DFT results

With r²SCAN+rVV10, we obtain for HfCe3K3Se8 in No. 166 a selenium 4p occupation number per atom of 4.8 and a normalized first moment of the occupied Se 4p projected density of states about the VBM of -2.81 eV.
Calculations on KFePdO4 in P2/m with r²SCAN+U yield a potassium 3p occupation number per atom of 6.0, a normalized first moment of the occupied K 3p projected density of states about the VBM of -12.64 eV, an iron 3d occupation number per atom of 5.6, a normalized first moment of the occupied Fe 3d projected density of states about the VBM of -6.06 eV, a palladium 4d occupation number per atom of 7.9 and a normalized first moment of the occupied Pd 4d projected density of states about the VBM of -4.06 eV.
Calculations on RhCaSi2 in No. 62 with r2SCAN yield a rhodium 4d occupation number per atom of 8.5, a barycentre of the filled part of the Rh 4d band referenced to the Fermi energy of -2.91 eV, a silicon 3p occupation number per atom of 3.1 and a barycentre of the filled part of the Si 3p band referenced to the Fermi energy of -3.32 eV.
Calculations on Pd2Y3Si3 in No. 63 with r2SCAN yield an yttrium 4d occupation number per atom of 2.0, a barycentre of the filled part of the Y 4d band referenced to the Fermi energy of -2.54 eV, a palladium 4d occupation number per atom of 9.2, a barycentre of the filled part of the Pd 4d band referenced to the Fermi energy of -3.76 eV, a silicon 3p occupation number per atom of 3.1 and a barycentre of the filled part of the Si 3p band referenced to the Fermi energy of -2.80 eV.